| compound | symmetry | theory | shear modulus μ [GPa] | modulus of elasticity in tension [GPa] |
|---|---|---|---|---|
| Os4GeSi3 | R-3m | r2SCAN | 126 | 333 |
| AgAsSe2 | P-1 | r2SCAN+rVV10 | 11 | 28 |